DFT results

crystal  method  200 °C forward rate constant, log10(k/s⁻¹)  300 °C forward rate constant, log10(k/s⁻¹)  400 °C forward rate constant, log10(k/s⁻¹)  log10(k<sub>rev</sub>/s⁻¹) at 300 °C, per site at unit coverages  log10 γ at 300 °C, γ = reaction probability per gas-surface collision
the reaction CH2NH* → CHNH* + H* on Mo(111)  harmonic transition-state theory on RPBE//rev-vdW-DF2  8.1  8.9  9.6  8.6  0.0